Formula	Symmetry	Functional	Remark	K/G	Longitudinal sound velocity v_L [km/s]	Transverse sound velocity [km/s]	Mean sound speed [km/s]	θ_D [K]	Theoretical minimum κ_L [W/(m·K)]
K₂CuBr₄	P4/mmm, #123	r²SCAN+rVV10	-	1.66	2.74	1.58	1.76	163	0.32
BiSbTe₃	P2/m, #10	r²SCAN+rVV10	-	1.58	2.80	1.64	1.82	167	0.32
AgMg₄(AsO₄)₃	I-42d, #122	r²SCAN	-	2.04	6.75	3.67	4.10	544	1.6
Ca₃GeS₄	Pmm2, #25	r²SCAN	-	1.55	6.06	3.57	3.95	416	0.92
KAs₄O₆Br	P6/mmm, #191	r²SCAN+rVV10	-	2.25	4.33	2.29	2.56	293	0.73
Sr₂PdCu₄Ge₃	P-4m2, #115	r²SCAN	metallic, and in good metals electrons carry most of the heat	2.49	4.37	2.23	2.50	283	0.71
C20H30N10P2PtS2	P-1	r²SCAN+rVV10	-	2.60	3.20	1.61	1.81	257	0.82
Ba2GeSe4	P21/m	r²SCAN+rVV10	-	1.99	3.20	1.75	1.95	186	0.38